Calculated properties

## a Si dangling bond (backed by two Si and one O) near the interface of SiO2 on Si0.75Ge0.25(001) strained to Si, 0.7 Å into the Si0.75Ge0.25 from interface 2, total charge 0, reaction: Si-H + HF → Si-F + H2
r2SCAN + harmonic transition-state theory results
remark: one path at one site in one model; an end point may not be fully relaxed; the products have a lower arrangement; only H's modes are counted; no tunnelling; not checked against measurements
k<sub>H</sub>/k<sub>D</sub> for the reverse reaction at 125 °C: 2.2
k<sub>H</sub>/k<sub>D</sub> for the reverse reaction at 400 °C: 2.0